MoReSn2W2 in No. 63 by MS-PBEl (remark: doubtful: it includes the strain energy of another functional's geometry) -> excess enthalpy over a mechanical mixture of I4/mmm WMoSn and I4/mmm WReSn -13.90 meV/atom